Computed values

Calculations on a nanosheet of SrPb₂O₂Cl₂ in C2/m, monoclinic (3 layers thick) with r2SCAN+rVV10 yield an electron effective mass of 0.54 m_e.

Calculations on PbGe₂Si₅ in Fmm2, orthorhombic with TASK yield an electron effective mass of 0.23 m_e.